Calculations on NbGe₇C₈ (No. 156) with PBEsol (remark: doubtful: the average over energy may be far from the value at the Fermi level itself, and can even change the other way) yield an electronic density of states near the Fermi level (within about 0.4 eV) of 0.127 states/eV per atom.
Calculations on Ti₆Al₃C₂N (No. 182) (+1.5% equibiaxial strain in (0001), other strain components zero) with r2SCAN yield an electronic density of states near the Fermi level (within about 0.4 eV) of 0.381 states/eV per atom, a strain energy per atom of 6.715 meV/atom and an avg. in-plane stress (+ = tension) of 5.505 GPa.
Calculations on the Co-Au-Sn compound Co₉AuSn₂ (No. 164) with LDA yield an electronic density of states near the Fermi level (within about 0.4 eV) of 1.491 states/eV per atom, a spin polarisation in the vicinity of the Fermi level of -67.65 % and a maximum atom-resolved spin moment of 1.673 μB.
Calculations on SrCa₂TeN₄ (No. 31) with r²SCANh yield a calculated band-gap energy of 2.86 eV.
Calculations on Mn3Pb3Se5Te (P3m1) with SevenNet-l3i5 (machine-learned potential) yield a B0 of 51 GPa.
Calculations on C₇H₈N₄S (No. 4) (under biaxial strain of -1% in the (001) plane) with rVV10 yield a strain energy per atom of 0.055 meV/atom and an avg. in-plane stress (+ = tension) of -0.320 GPa.
Calculations on the Ag-Sn compound Ag₅Sn₂ (No. 2) (under biaxial strain of +1.6% in the (010) plane) with PBEsol yield a volume per atom of 18.9 Å3/atom.
Calculations on niobium tin oxide (Nb₃SnO₆) (No. 182) with r2SCAN yield a cell parameter a of 5.091 Å, a c-axis length of 12.56 Å, a calculated density of 5.812 g/cm^3 and a mean distance to the closest neighbouring atom of 2.138 Å.
With AK13, we obtain for C₃H₇PO₂ (No. 2) (at a pressure of 2 GPa) a calculated smallest direct gap of 4.603 eV.
Calculations on aluminum indium phosphide (AlIn₅P₆) (No. 157) with r2SCAN yield a calculated smallest direct gap of 1.494 eV.
Calculations on SrCaPd₂Al₄Si₂ (No. 5) (under biaxial strain of -2.4% in the (100) plane) with r2SCAN yield an electronic density of states near the Fermi level (within about 0.2 eV) of 0.259 states/eV per atom and an avg. in-plane stress (+ = tension) of -3.939 GPa.
With r2SCAN, we obtain for Ca₂CO₄ (No. 62) (fixed Ca₂SiO₄ cell) a CBM effective mass of 0.69 m_e.
With HSE06+BSE, we obtain for yttrium tantalum niobium oxide (Y₂TaNbO₈) (No. 3) an EB of the lowest-lying direct exciton of 1.133 eV, an energy of the lowest optically active exciton of 4.867 eV, a reflectance at 589 nm of 14.23 % and an optical constant n at 589 nm of 2.212.
Calculations on the Dy-Co-Al compound DyCoAl₂ (No. 63) with PBEsol+U yield an electronic density of states near the Fermi level (within about 0.2 eV) of 0.611 states/eV per atom, a spin polarisation in the vicinity of the Fermi level of 9.09 % and a maximum atom-resolved spin moment of 5.019 μB.
Calculations on the Co-Au-In-Bi compound Co₂Au₃In₂Bi (No. 25) (at a pressure of 12 GPa) with r2SCAN yield an electronic density of states near the Fermi level (within about 0.2 eV) of 0.485 states/eV per atom, a spin polarisation in the vicinity of the Fermi level of -37.46 % and a maximum atom-resolved spin moment of 1.501 μB.
With vdW-DF3-opt2, we obtain for CGa4Br6O (R3m) (at 1 GPa) a volume per atom of 26.9 Å3/atom.
Calculations on barium vanadium oxide (Ba₂VO₄) (No. 139) with HSE06 yield a B0 of 99 GPa.
Calculations on C₁₈H₁₀F₃NO₆S₄ (No. 2) (at a pressure of 2 GPa) with r²SCAN+D3(BJ) (remark: doubtful: the cell isn't fully relaxed; without LO-TO splitting) yield a highest Γ-point phonon frequency of 3238 1/cm.
With SevenNet-0 (machine-learned potential), we obtain for 9R-BaGeO3 (R-3m) (remark: without LO-TO splitting) a highest Γ-point phonon frequency of 642 1/cm.
With r2SCAN, we obtain for Hf3Ga2 (P4/mbm) a B0 of 129 GPa.
With r2SCAN, we obtain for strontium lanthanum ruthenium silicide (SrLaRu₂Si₂) (No. 99) a calculated band-gap energy of 0.00 eV.
With PBEsol, we obtain for Pb₃Hg₂S₄Te (No. 160) an electronic density of states near the Fermi level (within about 0.2 eV) of 0.102 states/eV per atom.
Calculations on the Pd-Cu-In compound Pd₄CuIn₅ (No. 156) (under biaxial strain of -1% in the (0001) plane) with r2SCAN yield a volume per atom of 18.5 Å3/atom.
Calculations on magnesium zirconium arsenide (MgZr₃As) (No. 221) with HSE06 yield a volume per atom of 25.1 Å3/atom.